Simulation summary

DFT (r2SCAN) run on YInS₃ (yttrium indium sulfide) (space group Cmc2₁, orthorhombic) finished: hole eff. mass (directional harmonic avg.) = 0.643 m_e